Task: estimate the r2SCAN result for substitutional B on the C site at the C-core 90° Shockley partial in the basal plane of hexagonal SiC (space group #186) (4H polytype, Burgers vector 1/3⟨1-100⟩, line along ⟨11-20⟩, glide plane (0001), core structure: glide set, with the double-period reconstruction, one defect per 12.3 Å of line) (remark: not checked against measurements).
Answer: Fermi level above the bulk VBM at which the defect at the core changes between charge states +1 and 0 0.62 eV, Fermi level above the bulk VBM at which the defect at the core changes between charge states 0 and -1 1.02 eV and Fermi level above the bulk VBM at which the defect in the bulk changes between charge states 0 and -1 0.35 eV